Simulation summary

Sn$_3$Se$_2$Te [Immm], neutral antisite Se on the Te sublattice, 30-atom supercell by r²SCAN => average outward relaxation of the first-neighbor shell around the defect -0.092 Å, largest displacement magnitude among host-lattice atoms 0.133 Å
TiSi$_3$O$_8$ [P2/m], neutral Si vacancy (site 1 of 2), 48-atom supercell by PBEsol => average outward relaxation of the first-neighbor shell around the defect 0.138 Å, largest displacement magnitude among host-lattice atoms 0.171 Å
WMo$_3$N$_4$ [P$\bar{6}$m2], neutral N vacancy (next to 3 Mo and 3 W), 32-atom supercell by PBEsol => average outward relaxation of the first-neighbor shell around the defect -0.015 Å, largest displacement magnitude among host-lattice atoms 0.026 Å
Zn4S3Se [P3m1], neutral Zn vacancy (site 4 of 4), 32-atom cell by PBEsol => average outward relaxation of the first-neighbor shell around the defect -0.149 Å, largest displacement magnitude among host-lattice atoms 0.163 Å
Sn$_2$SiGe$_7$ [Cm], neutral Sn vacancy (next to 4 Ge), 30-atom supercell by r²SCAN => average outward relaxation of the first-neighbor shell around the defect -0.355 Å, largest displacement magnitude among host-lattice atoms 0.510 Å
Zn$_3$AlGaO$_6$ [R3m], neutral O vacancy (site 6 of 6), 33-atom supercell by PBE => average outward relaxation of the first-neighbor shell around the defect -0.085 Å, largest displacement magnitude among host-lattice atoms 0.592 Å
Ag2Al5 [R-3m], neutral Al vacancy (site 1 of 3), 28-atom cell by PBEsol => average outward relaxation of the first-neighbor shell around the defect -0.026 Å, largest displacement magnitude among host-lattice atoms 0.067 Å
wurtzite InN [P63mc], neutral In vacancy, under -1.5% of biaxial strain in the (0001) plane, 36-atom cell by PBEsol => average outward relaxation of the first-neighbor shell around the defect 0.191 Å, largest displacement magnitude among host-lattice atoms 0.308 Å